Crystal  Symmetry  Case  Method  Surface energy γ [J/m^2]
Zr5CuSb3  P63/mcm  (0001) surface  r2SCAN meta-GGA  1.5